Calculated properties

| compound | case | method | remark | result |
|---|---|---|---|---|
| CH3OH on O/Ru(0001) at an O precoverage of 5.9 atoms/nm² | surface cell area 1.02 nm² | r2SCAN+rVV10//rev-vdW-DF2 | the same calculation in rev-vdW-DF2 missed its lab check on clean surfaces | E_ad (negative = bound) -1.21 eV; change in adsorption energy relative to the clean surface (positive = weaker binding) -0.29 eV |
| CH4 on GaN(0001) covered by Cl at three-quarters of a monolayer, counted per top Ga atom | non-dissociative adsorption, θ = 0.95 nm⁻² | r2SCAN+rVV10 | not checked against measurements; the slab has an unscreened polarization field | energy of adsorption, negative when adsorption is favorable -0.12 eV |
| adsorbed CuCl on the Al/Cu-terminated (001) facet of the η2 phase of CuAl (lattice parameters a > c > b) | - | optB88-vdW//rev-vdW-DF2 | the same calculation in rev-vdW-DF2 missed its lab check | E_ad (negative = bound) -3.56 eV; E_f [reference phases: Cu(s), HCl(g), H2(g)] -1.54 eV |
| Si2H6(ads) on (CH3)3CN-precovered Mo(321) with a (CH3)3CN areal density of 3.0 × 10^14 cm⁻² | surface cell area 1.67 nm² | RPBE//rev-vdW-DF2 | the same calculation in rev-vdW-DF2 missed its lab check on clean surfaces; an adsorbed state may be short-lived; only a state on top of the layer, and a chemisorbed one may have been missed; it may split as it lands; the layer has a lower arrangement that the search missed | E_ad (negative = bound) 0.23 eV |
| Cl2 adsorbed on hydroxylated wurtzite ZnO(0001) with 5.6 bridging OH per nm² | non-dissociative adsorption, θ = 0.92 nm⁻² | r2SCAN+rVV10 | not checked against measurements; partly dissociated, with a bond stretched by over 18%; the slab has an unscreened polarization field; at best metastable, as a reacted form is lower in r2SCAN+rVV10; a bond of the surface opens | energy of adsorption, negative when adsorption is favorable -1.21 eV |
| NO adsorbed on bare Al(111) | coverage 0.91 per nm², intact | RPBE | the same calculation in r2SCAN+rVV10 missed its lab check; at best metastable, as a reacted form is lower in r2SCAN+rVV10 | energy of adsorption, negative when adsorption is favorable -2.21 eV |
| adsorbed H2 on the Al-terminated (110) surface of Al3Ti at a preadsorbed Al coverage of 17.1 atoms nm⁻² | surface cell area 1.4 nm² | optB88-vdW//rev-vdW-DF2 | the same calculation in rev-vdW-DF2 missed its lab check on clean surfaces | E_ad (negative = bound) -0.05 eV; change in adsorption energy relative to the clean surface (positive = weaker binding) 0.01 eV |
| Si2Cl6 adsorbed on the Cp-precovered, Ni/Si-terminated NiSi(111) surface (1.9 Cp/nm²) | surface cell area 1.54 nm² | rev-vdW-DF2 | this method missed its lab check on clean surfaces | E_ad (negative = bound) -0.67 eV |
| SiH4 adsorbed on Si-terminated MnP-type RhSi(011) (axes b < a < c) precovered with 4.4 PF3 per nm² | 1.58 nm² cell | r2SCAN+rVV10//rev-vdW-DF2 | the same calculation in rev-vdW-DF2 missed its lab check on clean surfaces; an adsorbed state may be short-lived; it may split as it lands | E_ad (negative = bound) -0.26 eV |
| Hf(OtBu)4 adsorbed on Si0.5Ge0.5(100)-(2×1), with one H on each dimer atom | non-dissociative adsorption, θ = 0.41 nm⁻² | HSE06-D3//r2SCAN+rVV10 | not checked against measurements; one random arrangement of the alloy | energy of adsorption, negative when adsorption is favorable -0.89 eV |
| Rh(hfac)(CO)2 adsorbed on Rh(211) precovered with 5.6 NH per nm² | 1.78 nm² cell, hfac: hexafluoroacetylacetonate | r2SCAN+rVV10//rev-vdW-DF2 | the same calculation in rev-vdW-DF2 missed its lab check on clean surfaces; the slab's lower magnetic state isn't used | E_ad (negative = bound) -3.34 eV |
| PF3 on Si-precovered (12.3 Si/nm²) Ru/Si-terminated CsCl-type RuSi(110) | surface cell area 0.97 nm² | rev-vdW-DF2 | this method missed its lab check on clean surfaces | E_ad (negative = bound) -0.42 eV; change in adsorption energy relative to the clean surface (positive = weaker binding) 1.14 eV |
| IrCl(CO)3 on the Al/Ir-terminated (110) surface of IrAl at an initial CH3 coverage of 5.9 nm⁻² | surface cell area 1.02 nm² | RPBE//rev-vdW-DF2 | the same calculation in rev-vdW-DF2 missed its lab check on clean surfaces | E_ad (negative = bound) -0.28 eV |
| N2* on Al/Ru-terminated RuAl(110) | - | rev-vdW-DF2 | this method missed its lab check | E_ad (negative = bound) -0.93 eV; energy of formation from NH3(g) and H2(g) 0.76 eV |
| WOCl4 on Si-terminated tetragonal WSi2(112) with 7.2 preadsorbed H atoms per nm² | surface cell area 1.24 nm² | r2SCAN+rVV10//rev-vdW-DF2 | the same calculation in rev-vdW-DF2 missed its lab check on clean surfaces; the layer rearranges into a higher form than its reference, and a lower one may exist | E_ad (negative = bound) -1.87 eV |
| SiH(NMe2)3 adsorbed on fluorinated β-Ga2O3(010), with 2.9 terminal F and 8.7 bridging F per nm² | coverage 0.73 per nm², intact | HSE06-D3//r2SCAN+rVV10 | not checked against measurements; the surface is metastable, as it has a lower form | energy of adsorption, negative when adsorption is favorable -2.75 eV |
| SiH2Cl2 adsorbed on the F-precovered Si-terminated C54-TiSi2(111) surface (15.4 F/nm²) | surface cell area 1.36 nm² | optB88-vdW//rev-vdW-DF2 | the same calculation in rev-vdW-DF2 missed its lab check on clean surfaces; the surface itself rearranges; the layer rearranges into a lower form than its reference; may include a further rebuilding of the surface | E_ad (negative = bound) -0.50 eV |
| SiH2I2 adsorbed on Co/Si-terminated CoSi(100) precovered with 13.7 Si per nm² | 1.17 nm² cell | optB88-vdW//rev-vdW-DF2 | the same calculation in rev-vdW-DF2 missed its lab check on clean surfaces | E_ad (negative = bound) -0.71 eV |
| CO adsorbate on β-phase Si3N4(0001) with 6.0 Cl and 6.0 NH per nm² | non-dissociative adsorption, θ = 0.67 nm⁻² | r2SCAN+rVV10 | not checked against measurements | energy of adsorption, negative when adsorption is favorable -0.09 eV |
| tmeda adsorbed on Co/Si-terminated CoSi2(110) | tmeda: tetramethylethylenediamine | RPBE//rev-vdW-DF2 | the same calculation in rev-vdW-DF2 missed its lab check | E_ad (negative = bound) 0.12 eV; E_form (ref. CH4(g), NH3(g), H2(g)) 7.28 eV |
| BCl3 on chlorinated α-Al2O3(0001) (5.1 nm⁻² terminal Cl, 5.1 nm⁻² bridging OH) | non-dissociative adsorption, θ = 0.73 nm⁻² | r2SCAN+rVV10 | not checked against measurements | energy of adsorption, negative when adsorption is favorable -0.22 eV |
| CO2 adsorbed on fluorinated bixbyite In2O3(111), with 3.4 bridging F per nm² | coverage 0.56 per nm², intact | r2SCAN+rVV10 | not checked against measurements; a bond of the surface opens | energy of adsorption, negative when adsorption is favorable -0.54 eV |
| SiMe4 adsorbed on bare monoclinic HfO2(001) | coverage 0.95 per nm², intact | ωB97M-V//r2SCAN+rVV10 | not checked against measurements; the surface is metastable, as it has a lower form | energy of adsorption, negative when adsorption is favorable -0.71 eV |
| Zr(NEtMe)4 adsorbed on bare rutile TiO2(110) | non-dissociative adsorption, θ = 0.65 nm⁻² | RPBE-D3//r2SCAN+rVV10 | not checked against measurements; partly dissociated, with a bond stretched by over 18%; depends on the slab's thickness; at best metastable, as a reacted form is lower in r2SCAN+rVV10; a bond of the surface opens | energy of adsorption, negative when adsorption is favorable -1.75 eV |